{"compound": "monoclinic ordered InTe0.5S0.5", "space_group": "No. 11", "method": "GGA-PBEsol", "remark": "doubtful: the gap is so narrow that the bands may be inverted", "reciprocal of the direction-averaged inverse hole effective mass [m0]": 0.226}
{"compound": "ScGa2In3N6", "space_group": "Cm", "method": "GGA-PBEsol", "remark": "doubtful", "reciprocal of the direction-averaged inverse hole effective mass [m0]": 0.333}
{"compound": "rhombohedral B4 N3 P1", "space_group": "No. 166", "system": "+3% shear deformation between [1-100] and [11-20]", "method": "LDA", "remark": "doubtful", "reciprocal of the direction-averaged inverse hole effective mass [m0]": 1.022}
{"compound": "Mg2ZnO3", "space_group": "P-3m1", "system": "+3% biaxial strain in the (0001) plane, other dimensions held", "method": "GGA-PBEsol", "reciprocal of the direction-averaged inverse hole effective mass [m0]": 1.112, "strain energy E_s [meV atom⁻¹]": 20.03, "mean in-plane normal stress in the tension-positive convention [GPa]": 10.96}